Computed values

crystal  space group  theory  refractive index at 589 nm (along a)  refractive index at 589 nm (along b)  refractive index at 589 nm (along c)
ZnTeO4  Pbcn  r2SCAN shifted to the HSE06 gap  2.10  2.06  2.11